DFT results

[r2SCAN+rVV10] Bi4GeS7 [Cm, #8], (010) surface plane, Bi4GeS7-terminated, with Bi4GeS7 beneath: displacement of surface bismuth atoms away from the middle of the slab = -0.12 Å, displacement of surface germanium atoms away from the middle of the slab = -0.20 Å
[r2SCAN with HSE06 band edges] Sn3O4 [P42/mbc], O vacancy, site 8g at 0.33 0.83 0.25 (remark: further charges may be stable): ZPL of the conduction-band-to-defect transition (initial charge state +1) = 1.69 eV, Franck–Condon relaxation energy on electron trapping by the +1 charge state = 0.72 eV, average phonon energy ⟨ħω⟩ for electron trapping at a defect of charge +1 = 34 meV, lower limit of the Huang-Rhys parameter for electron capture at q = +1 = 21.0, classical ΔEb for nonradiative electron capture at charge +1 = 0.33 eV, luminescence band maximum for radiative capture of an electron by the defect with charge +1 = 0.97 eV
[HSE06] beryllium oxide [P6_3/m, #176], (10-11) surface plane, BeO-terminated, with BeO and BeO beneath, from the bulk band edges: valence band maximum below the vacuum level = 8.50 eV
[PBE0] alpha-quartz silica, B–B complex (B_Si–B_Si): (2-/1-) thermodynamic transition level above the valence band edge = 4.33 eV